Computed values

Q: What does DFT (r2SCAN) give for a thin film exposing the (001) face of LaSn (about 13 Å thick, with Sr for the outermost La)?
A: The vacuum work function is 3.02 eV.

Task: estimate the HSEsol result for a two-dimensional (2D) nanosheet of NbCo$_{2}$Te$_{3}$ in P2$_{1}$/m (2 layers) (remark: doubtful).
Answer: vacuum work function 4.53 eV

Task: estimate the OFR2 result for the (001) surface of IrNi2 in I4/mmm (15.4 Å film).
Answer: vacuum work function 4.81 eV

Task: estimate the BEEF-vdW result for the (101) surface of La9Ga4 in I4/m (9.3 Å film).
Answer: vacuum work function 2.77 eV

Q: What does r2SCAN+rVV10 give for Ti$_{6}$CoCu (100) in I4/mmm (8.4 Å film)?
A: The vacuum work function is 4.06 eV.

Q: What does DFT (PBEsol) give for a thin film exposing the (010) face of La$_{3}$Pd$_{3}$Ge (about 9 Å thick (on the ordered crystal's own axes), with Lu for the outermost La)?
A: The vacuum work function is 3.57 eV.

Task: estimate the DFT (r2SCAN) result for RhZnSn (110) in F$\bar{4}$3m (6.4 Å film).
Answer: vacuum work function 4.46 eV

Q: What does hybrid DFT (HSE06) give for Au$_{2}$Cu$_{3}$ (0001) in R$\bar{3}$m (3.6 Å film) (remark: doubtful: the k-mesh, or the interpolation on it, may be too coarse)?
A: The vacuum work function is 5.07 eV.

Task: estimate the DFT (r2SCAN) result for MgTiCuIn (110) in P4mm (4.3 Å film).
Answer: vacuum work function 3.89 eV

Task: estimate the DFT (PBEsol) result for Y$_{3}$PdZn$_{2}$ (110) in P4/mmm (5.0 Å film).
Answer: vacuum work function 3.23 eV

Q: What does hybrid DFT (HSE06) give for Hf$_{2}$TiGe$_{2}$ (100) in P4/mbm (10.3 Å film)?
A: The vacuum work function is 3.74 eV.

Task: estimate the DFT (LDA) result for the (110) surface of RbUAuSe3 in Cmcm (7.9 Å film).
Answer: vacuum work function 4.14 eV

Q: What does DFT (r2SCAN) give for Fe$_{4}$CoPt$_{2}$Ni (110) in P4mm (3.8 Å film)?
A: The vacuum work function is 4.82 eV.

Task: estimate the DFT (r2SCAN) result for Au$_{2}$Cu$_{8}$Ge (110) in C2/m (9.6 Å film).
Answer: vacuum work function 4.58 eV

Task: estimate the optPBE-vdW result for the (10-11) surface of U2PN2 in P-3m1 (11.6 Å film).
Answer: vacuum work function 2.65 eV

Q: What does hybrid DFT (HSE06) give for Sr$_{3}$Ga$_{4}$ (010) in Immm (11.8 Å film)?
A: The vacuum work function is 3.16 eV.

Task: estimate the r2SCAN+SOC result for AgAuSn (110) in F$\bar{4}$3m (13.6 Å film).
Answer: vacuum work function 4.52 eV

Q: What does r2SCAN+SOC give for Hf$_{4}$GeC$_{2}$Bi (11$\bar{2}$0) in P$\bar{6}$m2 (8.3 Å film)?
A: The vacuum work function is 3.85 eV.

Task: estimate the hybrid DFT (HSE06) result for a thin film exposing the (11$\bar{2}$0) face of CaPtAl$_{2}$ (about 9 Å thick (on the ordered crystal's own axes), with Ga for the outermost Al).
Answer: vacuum work function 3.87 eV

Task: estimate the N12 result for V$_{3}$WCr (001) in C2/m (11.7 Å film).
Answer: vacuum work function 3.45 eV

Q: What does r2SCAN+SOC give for Pt$_{3}$Te$_{2}$ (10$\bar{1}$0) in R32 (7.8 Å film)?
A: The vacuum work function is 4.71 eV.

Task: estimate the mBEEF result for Mg$_{8}$La (110) in I4/mmm (13.6 Å film).
Answer: vacuum work function 3.51 eV

Q: What does HISS give for V$_{3}$Ag$_{2}$ (110) in I4/mmm (6.4 Å film)?
A: The vacuum work function is 4.26 eV.

Q: What does DFT (LDA) give for a thin film exposing the (110) face of Mg$_{2}$Sc$_{3}$Ni$_{2}$ (about 11 Å thick (on the ordered crystal's own axes)) (remark: doubtful)?
A: The vacuum work function is 3.69 eV.

Q: What does DFT (LDA) give for YZrCo$_{2}$ (110) in P4/mmm (6.8 Å film)?
A: The vacuum work function is 3.87 eV.

Q: What does r2SCAN+rVV10 give for CoNiSi (110) in Pnma (8.8 Å film)?
A: The vacuum work function is 4.74 eV.

Task: estimate the DFT (PBEsol) result for the (100) surface of PuSbTe in P4/nmm (6.4 Å film).
Answer: vacuum work function 4.17 eV

Q: What does DFT (r2SCAN) give for Hf$_{5}$ZrRu$_{6}$ (010) in Cmmm (20.5 Å film)?
A: The vacuum work function is 4.34 eV.

Task: estimate the DFT (PBEsol) result for Sc$_{5}$IrIn$_{4}$ (110) in P4/mmm (8.9 Å film).
Answer: vacuum work function 3.90 eV

Task: estimate the mBEEF result for Ru$_{4}$PdSi$_{5}$ (101) in P4/mmm (11.4 Å film).
Answer: vacuum work function 4.80 eV

Q: What does HISS give for the (100) surface of Au3SnSb2 in I4/mmm (6.0 Å film)?
A: The vacuum work function is 4.68 eV.

Q: What does DFT (PBEsol) give for PtAg$_{8}$ (001) in I4/mmm (6.0 Å film)?
A: The vacuum work function is 4.57 eV.